{"formula": "K16Au4TeCl11", "sg": "I4/mmm", "xc": "HSE", "largest atomic spin magnetic moment [μB]": 0.692}
{"formula": "MoSCl3", "sg": "P-1", "xc": "N12", "largest atomic spin magnetic moment [μB]": 0.793}
{"formula": "rhombohedral Na₂UI₆", "sg": "R3̄", "case": "nanosheet, 2-layer stack", "xc": "r2SCAN+SOC", "largest atomic spin magnetic moment [μB]": 2.113, "largest orbital moment magnitude on any atom [μB]": 1.005}
{"formula": "Ra2AsI", "sg": "R-3m", "case": "neutral I interstitial, 28-atom cell", "xc": "r2SCAN+D3(BJ)", "remark": "doubtful: differences from other cells or methods may come from unequal k-meshes, smearings or other settings", "largest atomic spin magnetic moment [μB]": 0.597}
{"formula": "trigonal Li₃CeBi₂", "sg": "P3̄m1", "case": "(101̄0)-oriented surface, 12.1 Å thick film", "xc": "HSE", "largest atomic spin magnetic moment [μB]": 0.996}
{"formula": "Föppl-structure LiO", "case": "Rh_Li center (site 2 of 2), 1 out of 16", "xc": "r²SCAN", "largest atomic spin magnetic moment [μB]": 0.347}
{"formula": "RaMn2O3", "sg": "C2/m", "xc": "vdW-DF2", "largest atomic spin magnetic moment [μB]": 4.165}
{"formula": "LiNi2IO6", "sg": "R3", "xc": "GGA-PBEsol", "largest atomic spin magnetic moment [μB]": 1.328}
{"formula": "hexagonal VNiGe", "sg": "P6₃mc", "case": "Cr_V center, 1 out of 12", "xc": "r²SCAN", "remark": "doubtful", "largest atomic spin magnetic moment [μB]": 3.193}
{"formula": "triclinic MgMn₂P₂O₈F₂", "sg": "P1̄", "xc": "rMS-RPBEl", "largest atomic spin magnetic moment [μB]": 3.700}
{"formula": "trigonal KFeMo₂O₈", "sg": "P3̄", "xc": "SCAN+rVV10", "largest atomic spin magnetic moment [μB]": 4.169}
{"formula": "monoclinic Mn₂Zr₃S₈", "sg": "C2/m", "xc": "HSE", "largest atomic spin magnetic moment [μB]": 4.495}
{"formula": "rhombohedral Zn₁₄MgSi₁₃O₄₂", "sg": "R3", "xc": "r²SCAN", "largest atomic spin magnetic moment [μB]": 0.138}
{"formula": "tetragonal KMnCl₃", "sg": "P4/mbm", "case": "(100)-oriented surface, 10.3 Å thick film", "xc": "HSE", "remark": "not the ground state", "largest atomic spin magnetic moment [μB]": 4.604}
{"formula": "cubic Mn₂CoAl", "sg": "F4̄3m", "xc": "BEEF-vdW", "remark": "doubtful: the moment doesn't fit the electron count, so bands are partly filled on this k-mesh", "largest atomic spin magnetic moment [μB]": 3.219}
{"formula": "tetragonal KFeFCl₂", "sg": "P4/mmm", "xc": "r2SCAN+rVV10", "largest atomic spin magnetic moment [μB]": 3.424}